We ran PBE on LaReN3 (space group Pm-3m) and found that its magnetic moment is 0.0 μ_B/atom.
We ran r2SCAN on Li4MgO3 (space group C2221) and found that its magnetic moment is 0.0 μ_B/atom.
We ran PBE on BeK2H4 (space group No. 164) and found that its magnetic moment is 0.0 μ_B/atom.
When ZrSrF6 (space group No. 225) is calculated with r2SCAN, the magnetic moment is 0.0 μ_B/atom.
When SmOBr (space group No. 129) is calculated with rev-vdW-DF2 (remark: 4f moments left out), the magnetic moment is 0.0 μ_B/atom.
We ran r2SCAN on CuAgF5 (space group No. 2) and found that its magnetic moment is 0.0 μ_B/atom.
When Pa2O5 (space group No. 87) is calculated with r2SCAN, the magnetic moment is 0.0 μ_B/atom.
When Sc2LaN3 (space group No. 164) is calculated with r2SCAN, the magnetic moment is 0.0 μ_B/atom.
We ran PBE on Be4SiN4 (space group No. 215) and found that its magnetic moment is 0.0 μ_B/atom.
When CaLi2Ge (space group No. 225) is calculated with r2SCAN, the magnetic moment is 0.0 μ_B/atom.
We ran r²SCAN+D4 on PtC2O2Cl2 (space group No. 2) and found that its magnetic moment is 0.0 μ_B/atom.
When tetragonal HgCu2I4 is calculated with r2SCAN, the magnetic moment is 0.0 μ_B/atom.
We ran r2SCAN on CaCO3 (space group No. 62) and found that its magnetic moment is 0.0 μ_B/atom.
When Cr3GeN (space group No. 113) is calculated with r2SCAN, the magnetic moment is 0.0 μ_B/atom.
We ran PBEsol on NiBi2 (space group Pbcm) and found that its magnetic moment is 0.0 μ_B/atom.
When NiNa3O4 (space group No. 31) is calculated with r2SCAN, the magnetic moment is 0.6 μ_B/atom.
We ran r²SCAN+rVV10 on MgY2H8 (space group No. 139) and found that its magnetic moment is 0.0 μ_B/atom.
When AlBr3 (space group P21/c) is calculated with r²SCAN+D4, the magnetic moment is 0.0 μ_B/atom.
When LiHoAs2 (space group P4/nmm) is calculated with PBE (remark: 4f moments left out), the magnetic moment is 0.0 μ_B/atom.
We ran r²SCAN+rVV10 on BiNaRb2Cl6 (space group No. 225) and found that its magnetic moment is 0.0 μ_B/atom.
We ran r2SCAN on In2BaSe4 (space group No. 97) and found that its magnetic moment is 0.0 μ_B/atom.
We ran r2SCAN on KPrTe4 (space group P4/nbm) (remark: 4f moments left out) and found that its magnetic moment is 0.0 μ_B/atom.
When Hf2SrO4F2 (space group No. 15) is calculated with r2SCAN, the magnetic moment is 0.0 μ_B/atom.
We ran PBEsol on SrFe2Si2 (space group I4/mmm) and found that its magnetic moment is 0.0 μ_B/atom.